β-Si3N4(0001) with 6.0 NH2 and 6.0 NH per nm², etch step (*N)2(*NH)SiBr + H2O(g) → (*N)2(*NH)Si(OH) + HBr(g) (H2O replacing Br), 1.50 nm² cell; transition-state theory on HSE06-D3(BJ)//r2SCAN+rVV10 with a ωB97M-V cluster correction (remark: r2SCAN+rVV10 missed its lab check on barriers; the saddle may be that of another motion); log10 of the rate of crossing the barrier in s⁻¹ (from the gas at 1 Torr, per free site, 25 °C): -16.7; log10 of the rate of crossing the barrier in s⁻¹ (from the gas at 1 Torr, per free site, 250 °C): -8.0; log10 of the rate of crossing the barrier in s⁻¹ (from the gas at 1 Torr, per free site, 600 °C): -3.2; log10 of the rate constant of crossing the barrier in s⁻¹ (from the adsorbed state, 25 °C): -12.9; log10 of the rate constant of crossing the barrier in s⁻¹ (from the adsorbed state, 250 °C): -1.3; log10 of the rate constant of crossing the barrier in s⁻¹ (from the adsorbed state, 600 °C): 4.9